First-principles data

[PBE] Si3GeSn2 in Imm2: density of states N(E) averaged over approximately EF ± 0.4 eV = 0.132 states/eV per atom
[PBEsol] MoWSe4, Cr substituting for W in a sheet, 12.5% Cr (remark: doubtful): ionisation energy = 5.3 eV
[PET-OMAD-S+D3(BJ) (machine-learned potential)] ordered W0.5Mo0.5S2 in R3m, vanadium-for-molybdenum substitution, sublattice concentration 1/4: substitutional energy = -0.3 eV
[PBE+D3(BJ)] ordered In0.5Ga0.5S in R3m, two-dimensional crystal, 4 layers thick: average nearest-neighbor distance = 2.446 Å, thickness between the outermost atoms = 28.57 Å, mean layer spacing = 7.876 Å
[HSE06@PBE] LiBeAs in P4/nmm, (100)-oriented surface, 9.4 Å thick film: EA = 2.8 eV
[B3LYP] Tl3ClBr2 in P-6m2, ε_biaxial = -2.4%, strain plane (0001) in the ordered-cell basis: calculated maximum gap around the Fermi energy = 3.339 eV, calculated energy gap between occupied and unoccupied states = 3.339 eV
[PBE+D3(BJ)] chalcopyrite CuGaSe2 in I-42d, (110) surface, 7.9 Å film: EA = 4.0 eV [experimental value: CuGaSe2 (I-42d): electron affinity 4 eV]
[PBEsol] B2 RuAl, (110)-oriented surface, 6.3 Å thick film: density of states N(E) averaged over approximately EF ± 0.2 eV = 0.925 states/eV per atom
[PBEsol] ordered GaP0.25As0.5Sb0.25 in Pmm2 (remark: doubtful: the gap is so narrow that the bands may be inverted): hole effective mass (harmonic mean over directions) = 0.057 m_e
[PBE] LaSi2TaO8 in I-4m2, (100)-oriented surface, 10.3 Å thick film: calculated E_gap = 3.1 eV
[PBE+D3(BJ)] NaBr in R-3m, under +1.5% of biaxial strain in the (111) plane: calculated maximum gap around the Fermi energy = 3.962 eV, calculated energy gap between occupied and unoccupied states = 3.962 eV [experimental value: unstrained NaBr (Fm-3m): band gap 7.4 eV]
[HSE06@PBE] rutile GeO2 in P42/mnm, (001) surface, 7.2 Å film: EA = 6.0 eV